First-principles data

Q: What does DFT-PBEsol give for a Li atom occupying a Mg lattice site (site 2 of 2) in Zn5Mg2S7 (R3m, no. 160) (1 in 6)?
A: The substitution energy is 1.88 eV.